Calculated properties

compound  symmetry  functional  fraction of hole scattering due to polar phonons in the pure crystal at 600 K [%]  p-type power factor anisotropy at 600 K (AMSET, best-axis peak over worst-axis value at the same doping)  doping-optimised p-type AMSET power factor along the most favourable axis at 600 K [μW/(cm K²)]  p-type conductivity at p = 10¹⁹ cm⁻³ and 600 K (AMSET) [S/cm]  hole mobility at p = 10¹⁹ cm⁻³ and 600 K (AMSET) [cm²/(V s)]
Ca6Sn2NF  Fm-3m  AMSET without the carriers' screening of phonons (r2SCAN's bands fitted to HSE06's, with spin-orbit coupling)  98  1.0  15.7  170  106
orthorhombic ordered RbTe0.5S0.5  #62  AMSET without the carriers' screening of phonons (r2SCAN's bands fitted to HSE06's, with spin-orbit coupling)  97  4.0  0.9  0.00  0.0
BaSiN2  Cmce  AMSET without the carriers' screening of phonons (r2SCAN's bands fitted to HSE06's, with spin-orbit coupling)  97  11.6  9.9  4  3
tetragonal CuZn2GaTe4  #121  AMSET without the carriers' screening of phonons (r2SCAN's bands fitted to HSE06's, with spin-orbit coupling)  93  1.1  20.2  70  44
orthorhombic AgInSnS4  #74  AMSET without the carriers' screening of phonons (r2SCAN's bands fitted to HSE06's, with spin-orbit coupling)  91  1.6  19.8  7  4
cubic Cu3VTe4  #215  AMSET without the carriers' screening of phonons (r2SCAN's bands fitted to HSE06's, with spin-orbit coupling)  91  1.0  36.4  129  81
tetragonal BeCdSi2As4  #82  AMSET without the carriers' screening of phonons (r2SCAN's bands fitted to HSE06's, with spin-orbit coupling)  88  1.1  35.1  109  68
half-Heusler TaFeSb  F-43m  AMSET without the carriers' screening of phonons (r2SCAN's bands fitted to HSE06's, with spin-orbit coupling)  93  1.0  82.6  35  22
wurtzite-kesterite Ag2ZnSiS4  -  AMSET without the carriers' screening of phonons (r2SCAN's bands fitted to HSE06's, with spin-orbit coupling)  93  1.4  4.8  4  3
Mg3TeSe2  Cc  AMSET without the carriers' screening of phonons (r2SCAN's bands fitted to HSE06's, with spin-orbit coupling)  86  3.3  5.9  3  2
orthorhombic ordered CdTe0.75Se0.25  #25  AMSET without the carriers' screening of phonons (r2SCAN's bands fitted to HSE06's, with spin-orbit coupling)  93  1.9  10.9  24  15
Cu2ZnSnS4  I-4  AMSET without the carriers' screening of phonons (r2SCAN's bands fitted to HSE06's, with spin-orbit coupling)  92  1.0  36.1  29  18
tetragonal MgBeSn2P4  #82  AMSET without the carriers' screening of phonons (r2SCAN's bands fitted to HSE06's, with spin-orbit coupling)  89  1.0  38.3  58  36
KAuSe2  P4/mbm  AMSET without the carriers' screening of phonons (r2SCAN's bands fitted to HSE06's, with spin-orbit coupling)  96  1.5  10.8  7  4
rhombohedral GaAlAsP  #160  AMSET without the carriers' screening of phonons (r2SCAN's bands fitted to HSE06's, with spin-orbit coupling)  86  1.2  33.4  67  42
rhombohedral TiGeO3  #148  AMSET without the carriers' screening of phonons (r2SCAN's bands fitted to HSE06's, with spin-orbit coupling)  98  1.5  2.8  25  16